Calculated properties

crystal	symmetry	theory	result
Mo$_{2}$Se$_{2}$Te$_{4}$W	P3m1	r²SCAN+rVV10 shifted to the HSE06 gap	ordinary refractive index at 589 nm 5.39; refractive index for 589 nm light polarised parallel to the c-axis 3.85
BrClP$_{2}$Sr$_{4}$	P2/m	r²SCAN+rVV10 shifted to the HSE06 gap	n(589 nm, E ⊥ ab) 2.45; n (E ∥ a, λ = 589 nm) 2.56; b-axis refractive index at 589 nm 2.56
C2H12MoN6O4	P21/m	r²SCAN+rVV10 shifted to the HSE06 gap	principal refractive index at 589 nm (40° from a) 1.69; n at 589 nm along the indicatrix axis 48° from the crystallographic c axis 1.72; b-axis refractive index at 589 nm 1.79
Al$_{4}$CdO$_{7}$	C2/c	r²SCAN shifted to the HSE06 gap	principal refractive index at 589 nm (17° from a) 1.65; b-axis refractive index at 589 nm 1.66; n at 589 nm along the indicatrix axis 32° from the crystallographic c axis 1.68